According to r²SCAN+rVV10, Ti₂CCl₂ MXene has a crystal density of 3.85 g/cm³, an energy relative to competing phases of -103 meV atom⁻¹, a crystal binding energy relative to isolated atoms of 5.70 eV per atom and a total DOS at the Fermi energy of 0.31 per eV per atom. As measured, NaReO4 (I41/a) has a density of 5.24 g/cm³. At the r²SCAN+rVV10 level, scheelite-type sodium perrhenate shows a crystal density of 5.68 g/cm³, an energy relative to competing phases of -191 meV atom⁻¹ and a crystal binding energy relative to isolated atoms of 5.42 eV per atom. According to r²SCAN+rVV10, Ac₄Ca₅C₂ [Immm, #71] has a crystal density of 4.40 g/cm³ and a crystal binding energy relative to isolated atoms of 3.82 eV per atom. According to r²SCAN, NiAg₂Cl₆ [C2/m, #12] has a crystal density of 4.16 g/cm³, an energy relative to competing phases of 76 meV atom⁻¹ and a crystal binding energy relative to isolated atoms of 2.66 eV per atom. At the r²SCAN level, NBBF [C2, #5] shows a crystal density of 2.51 g/cm³, an energy relative to competing phases of 24 meV atom⁻¹ and a crystal binding energy relative to isolated atoms of 5.77 eV per atom. In the lab, IrSbAs (P21/c) shows a density of 11.04 g/cm³ (arsenopyrite, 298 K). According to r²SCAN, IrSbAs [P2₁/c, #14] has a crystal density of 10.81 g/cm³, an energy relative to competing phases of -30 meV atom⁻¹ and a crystal binding energy relative to isolated atoms of 4.70 eV per atom. According to r²SCAN, BiCaO₂Br [P2₁/m, #11] has a crystal density of 5.69 g/cm³, an energy relative to competing phases of -84 meV atom⁻¹ and a crystal binding energy relative to isolated atoms of 4.40 eV per atom. At the r²SCAN level, Al₂RbCsF₈ [P4/mmm, #123] shows a crystal density of 4.00 g/cm³, an energy relative to competing phases of 44 meV atom⁻¹ and a crystal binding energy relative to isolated atoms of 4.91 eV per atom. According to r²SCAN+rVV10, BiMg₇ [Fm3̄m, #225] has a crystal density of 3.38 g/cm³, a crystal binding energy relative to isolated atoms of 1.95 eV per atom and a total DOS at the Fermi energy of 0.365 per eV per atom. At the LAK level, Zn₅SrP₄ [I4̄m2, #119] shows a crystal density of 4.52 g/cm³ and an energy relative to competing phases of 85 meV atom⁻¹. According to r²SCAN+rVV10, K2Ba3S6 [Pmm2] has a crystal density of 3.38 g/cm³, an energy relative to competing phases of 38 meV atom⁻¹ and a crystal binding energy relative to isolated atoms of 4.19 eV per atom. According to r²SCAN+rVV10, OsCa₂C [Immm, #71] has a crystal density of 4.93 g/cm³, a crystal binding energy relative to isolated atoms of 5.13 eV per atom and a total DOS at the Fermi energy of 0.573 per eV per atom. According to GGA-PBE, Mn2As2O7 [C2] has a crystal density of 4.32 g/cm³, an energy relative to competing phases of 160 meV atom⁻¹ and a crystal binding energy relative to isolated atoms of 4.54 eV per atom. In experiments on LiMnP (P4/nmm), the density is 3.05 g/cm³ (LiMnP type, measured density). According to r²SCAN, LiMnP [P4/nmm] has a crystal density of 3.26 g/cm³, an energy relative to competing phases of 8 meV atom⁻¹ and a crystal binding energy relative to isolated atoms of 3.49 eV per atom. At the r²SCAN level, LaCl₂F [C2/c, #15] shows a crystal density of 3.94 g/cm³, an energy relative to competing phases of 20 meV atom⁻¹ and a crystal binding energy relative to isolated atoms of 5.20 eV per atom. When Cs2Te (Pnma) is measured, the density is 4.3 g/cm³ (pycnometric). At the r²SCAN level, cesium telluride [P6₃/mmc, #194] shows a crystal density of 4.45 g/cm³, an energy relative to competing phases of 19 meV atom⁻¹ and a crystal binding energy relative to isolated atoms of 2.43 eV per atom.